{"formula": "the gas-phase dissociation SnBr⁺ → Sn⁺ + Br", "xc": "ωB97M-V//ωB97X-D3(BJ)", "remark": "not checked against measurements", "ΔE of dissociation at 0 K [eV]": 3.23}
{"formula": "amorphous-phase In₂O₃", "case": "In atom (bonded to 5 O; 3.81 Å from the defect) at an O vacancy (charge +2; the missing O was bonded to 3 In; nearest metals In at 2.2 Å, In at 2.4 Å, In at 2.6 Å, In at 3.2 Å and In at 3.6 Å)", "xc": "HSE06 on r²SCAN geometries", "remark": "such values missed their lab check, which had only other elements; a learned potential made the glass; the sign means little, as η is near 1", "¹¹⁵In quadrupole coupling C_Q (eQV_zz/h) [MHz]": -232}